Computed values

crystal  symmetry  case  functional  remark  result
an N vacancy near the interface of Si3N4 on the polar faces of Al0.25Ga0.75N  -  1.4 Å into the Al0.25Ga0.75N from interface 1, the metal face, (0001), of Al0.25Ga0.75N against Si3N4  r²SCAN  one site in one model; the same calculation in HSE06 missed its lab check  E(+3/+1) − E_V, with E_V of Al0.25Ga0.75N 0.09 eV; E(+1/0) − E_V, with E_V of Al0.25Ga0.75N 2.60 eV; E(0/-1) − E_V, with E_V of Al0.25Ga0.75N 2.90 eV
reaction Ru(cymene)(tmm)* → Ru(cymene)* + tmm* on Ru(0001) precovered with 5.0 O per nm²  -  1.59 nm² cell, cymene: p-cymene, tmm: trimethylenemethane  rev-vdW-DF2  this method missed its lab check on clean surfaces' barriers; the path may rise further; any barrier to entering the layer is left out; only an estimate, as no saddle converged  transition-state energy relative to the gas-phase reactant -0.21 eV
W in place of one Si atom in the top plane of the Si/Ti-terminated Ti5Si3(0001) surface  -  -  rev-vdW-DF2  this method missed its lab check on pure metals  ΔE_sub (W from W(s), Si to Si(s)) 2.99 eV
a-GaZnO (Ga:Zn = 2:1)  -  O atom (bonded to 3 Ga; 2.59 Å from the defect) at an O vacancy (charge 0; the missing O was bonded to 3 Ga; nearest metals Ga at 1.4 Å, Ga at 1.5 Å, Ga at 2.8 Å, Ga at 3.4 Å and Ga at 3.6 Å)  r²SCAN  not checked against measurements; a learned potential made the glass; includes a lasting rearrangement of the glass; with the core hole its sign may differ  O 1s XPS binding energy shift (initial-state approximation) referenced to the mean of all O sites in the defect-free film 0.30 eV; O 1s BE shift (initial state only, same atom, defective minus pristine) -0.34 eV
clean AlN(10-10) surface  -  C atom (in C12H10Co2O6; bonded to O and Co; one of 3 alike) of reacted dicobalt hexacarbonyl tert-butylacetylene (rearranged), coverage 0.59 per nm²  r²SCAN on r²SCAN+rVV10 geometries  other products may be lower; less sure, as electrons probably drifted into a level that the hole pulls down  Q_Bader of C (final state, incl. core-hole charge) 0.46 e; ΔN_Bader of the adsorbate (core-hole state minus ground state, overestimates charge transfer) 0.36
amorphous Ga-Zn oxide (Ga:Zn = 1:1)  -  Zn atom (neighbours O at 2.00, 2.01 and 2.03 Å; H at 1.62 Å; nearest metal Ga at 2.77 Å; 1.59 Å from the defect) at an O vacancy holding one H (charge 0; as H on metal; the missing O was bonded to 1 Ga and 2 Zn; nearest metals Zn at 1.6 Å, Ga at 1.9 Å, Zn at 1.9 Å, Ga at 3.3 Å and Ga at 3.4 Å)  HSE06 on r²SCAN geometries  a learned potential made the glass; this form is never the stable one in HSE06  spin-up minus spin-down s-electron count in the atomic PAW sphere -0.003 electrons; p-projected spin density integrated over the atomic PAW sphere 0.016 electrons; d contribution to the atomic spin moment inside the PAW sphere 0.026 electrons
diamond-cubic Ge  Fd-3m  Bi on Ge's site next to a vacancy of Ge, at the measured lattice, charge -2, spin 1/2, about Cs symmetry, nucleus: Ge with 4 Ge at 2.46 to 2.52 Å, 2.52 Å from the atom with the most spin, mean of 2 alike  HSE06  probably depends on the cell's size; sensitive to the k-mesh; the isotropic part lacks core polarization  germanium-73 hyperfine tensor eigenvalue closest to zero -13.7 MHz; intermediate-magnitude principal value of the ⁷³Ge hyperfine tensor -14.3 MHz; principal component of A(⁷³Ge) with the largest absolute value -23.2 MHz
bare Co(0001) surface  -  Si atom (bonded to 3 H and N, and to 2 Co of the surface) of intact adsorbed trisilylamine, coverage 1.19 per nm²  r²SCAN on r²SCAN+rVV10 geometries  at best metastable, as a reacted form is lower  initial-state Bader charge of Si (no core hole) 2.28 e; Q_Bader of Si (final state, incl. core-hole charge) 1.24 e; ΔN_Bader of the adsorbate (core-hole state minus ground state, overestimates charge transfer) 1.07